Calculated properties

ZnCdVN3 in Cm, on the lattice of ZnCdTaN3 by r2SCAN meta-GGA => onset of strong absorption (10 per μm) 2.122 eV, reflectance at 589 nm 33.97 %, refractive index at 589 nm 3.740, extinction coefficient at 589 nm 0.434, refractive index at 193 nm 1.626, extinction coefficient at 193 nm 1.778
SrTa2O6 in P4/mmm, +2% biaxial strain in the (001) plane by r2SCANh => onset of strong absorption (10 per μm) 4.538 eV, reflectance at 589 nm 13.47 %, refractive index at 589 nm 2.160, extinction coefficient at 589 nm 0.000, refractive index at 193 nm 2.243, extinction coefficient at 193 nm 1.137
Zn2Cd2S2SeTe in Ama2 by GAM => onset of strong absorption (10 per μm) 2.504 eV, reflectance at 589 nm 24.39 %, refractive index at 589 nm 2.922, extinction coefficient at 589 nm 0.277, refractive index at 193 nm 1.936, extinction coefficient at 193 nm 1.757
MgSnSSe in P6_3mc, on the lattice of CdSnSSe by HSE06 hybrid DFT => onset of strong absorption (10 per μm) 2.728 eV, reflectance at 589 nm 23.25 %, refractive index at 589 nm 2.863, extinction coefficient at 589 nm 0.000, refractive index at 193 nm 2.033, extinction coefficient at 193 nm 1.534
Tl2ZnF4 in I4/mmm by HSE06 hybrid DFT => onset of strong absorption (10 per μm) 5.039 eV, reflectance at 589 nm 7.803 %, refractive index at 589 nm 1.775, extinction coefficient at 589 nm 0.000, refractive index at 193 nm 1.902, extinction coefficient at 193 nm 1.044
BeMg2SeTe2 in Imm2 by r2SCAN meta-GGA => onset of strong absorption (10 per μm) 4.050 eV, reflectance at 589 nm 18.78 %, refractive index at 589 nm 2.530, extinction coefficient at 589 nm 0.000, refractive index at 193 nm 2.022, extinction coefficient at 193 nm 2.430
ordered Hf0.25Zr0.75O2 in I-42m, -0.75% biaxial strain in the (100) plane by r2SCAN meta-GGA => onset of strong absorption (10 per μm) 5.042 eV, reflectance at 589 nm 15.26 %, refractive index at 589 nm 2.282, extinction coefficient at 589 nm 0.000, refractive index at 193 nm 2.946, extinction coefficient at 193 nm 0.940
BaVSbO6 in P312, on the lattice of BaTaSbO6 by r2SCAN meta-GGA => onset of strong absorption (10 per μm) 2.709 eV, reflectance at 589 nm 18.98 %, refractive index at 589 nm 2.543, extinction coefficient at 589 nm 0.035, refractive index at 193 nm 1.589, extinction coefficient at 193 nm 1.125
SnGe2SiTe8 in P-4 by HSE06 hybrid DFT => onset of strong absorption (10 per μm) 1.547 eV, reflectance at 589 nm 42.96 %, refractive index at 589 nm 4.067, extinction coefficient at 589 nm 1.687, refractive index at 193 nm 1.427, extinction coefficient at 193 nm 2.087
hexagonal SrNiO3 in P63/mmc, at 9 GPa by DFT (PBEsol) => onset of strong absorption (10 per μm) 1.696 eV, refractive index at 193 nm 1.579
Ti4Co3IrSb4 in P-43m by RS-DDH => onset of strong absorption (10 per μm) 1.924 eV, reflectance at 589 nm 57.67 %, refractive index at 589 nm 6.848, extinction coefficient at 589 nm 1.769, refractive index at 193 nm 1.669, extinction coefficient at 193 nm 2.161
Mg2PbZnS4 in Pm by DD-r2SCANH => onset of strong absorption (10 per μm) 3.439 eV, reflectance at 589 nm 17.30 %, refractive index at 589 nm 2.424, extinction coefficient at 589 nm 0.000, refractive index at 193 nm 2.407, extinction coefficient at 193 nm 1.629
InSnO3 in P-31m, -0.8% biaxial strain in the (0001) plane by mTASK => onset of strong absorption (10 per μm) 3.795 eV, reflectance at 589 nm 10.01 %, refractive index at 589 nm 1.925, extinction coefficient at 589 nm 0.000, refractive index at 193 nm 1.831, extinction coefficient at 193 nm 0.640
AgTaO3 in C2/m by r2SCAN meta-GGA => onset of strong absorption (10 per μm) 3.531 eV, reflectance at 589 nm 16.52 %, refractive index at 589 nm 2.369, extinction coefficient at 589 nm 0.000, refractive index at 193 nm 2.174
CdI3 in C2, +2.4% biaxial strain in the (100) plane, other dimensions held by HSE06 hybrid DFT => onset of strong absorption (10 per μm) 3.140 eV, reflectance at 589 nm 15.03 %, refractive index at 589 nm 2.266, extinction coefficient at 589 nm 0.000, refractive index at 193 nm 1.868, extinction coefficient at 193 nm 0.559
Ti2Zr2S7Se in P3m1 by HSE03 => onset of strong absorption (10 per μm) 1.770 eV, reflectance at 589 nm 39.97 %, refractive index at 589 nm 4.073, extinction coefficient at 589 nm 1.186, refractive index at 193 nm 1.943, extinction coefficient at 193 nm 1.821
CaLa2ZrO6 in R-3 by MS2 => onset of strong absorption (10 per μm) 4.977 eV, reflectance at 589 nm 13.70 %, refractive index at 589 nm 2.175, extinction coefficient at 589 nm 0.000, refractive index at 193 nm 2.397, extinction coefficient at 193 nm 1.379
SrCaZr2O6 in P4/mmm by r2SCAN meta-GGA => onset of strong absorption (10 per μm) 4.880 eV, reflectance at 589 nm 12.57 %, refractive index at 589 nm 2.098, extinction coefficient at 589 nm 0.000, refractive index at 193 nm 2.548, extinction coefficient at 193 nm 1.454
NaIF6 in R-3m by HSEsol => onset of strong absorption (10 per μm) 4.911 eV, reflectance at 589 nm 5.606 %, refractive index at 589 nm 1.620, extinction coefficient at 589 nm 0.000, refractive index at 193 nm 0.407, extinction coefficient at 193 nm 0.726
Xe in Im-3m, at 0.5 GPa by DFT-LDA => onset of strong absorption (10 per μm) 6.527 eV, reflectance at 589 nm 5.819 %, refractive index at 589 nm 1.636, extinction coefficient at 589 nm 0.000, refractive index at 193 nm 2.057, extinction coefficient at 193 nm 0.138 [observed: Xe (solid, Fm-3m) at ambient pressure: refractive index = 1.49 (at 488 nm, 60 K)]
BaZn2As2 in P-3m1, +2% biaxial strain in the (0001) plane, other dimensions held by r2SCAN meta-GGA => onset of strong absorption (10 per μm) 1.704 eV, reflectance at 589 nm 41.19 %, refractive index at 589 nm 4.061, extinction coefficient at 589 nm 1.417, refractive index at 193 nm 1.141, extinction coefficient at 193 nm 2.275
K2TiFCl4 in P4/mmm by r2SCAN meta-GGA => onset of strong absorption (10 per μm) 4.373 eV, reflectance at 589 nm 7.313 %, refractive index at 589 nm 1.741, extinction coefficient at 589 nm 0.001, refractive index at 193 nm 1.575, extinction coefficient at 193 nm 0.459
CoPS in Pca2_1 by PBE0 => onset of strong absorption (10 per μm) 3.286 eV, reflectance at 589 nm 35.12 %, refractive index at 589 nm 3.909, extinction coefficient at 589 nm 0.000, refractive index at 193 nm 2.298, extinction coefficient at 193 nm 2.439
Bi2InO4F in C2/m by DFT (PBEsol) => onset of strong absorption (10 per μm) 3.306 eV, reflectance at 589 nm 21.37 %, refractive index at 589 nm 2.720, extinction coefficient at 589 nm 0.002, refractive index at 193 nm 2.115, extinction coefficient at 193 nm 1.686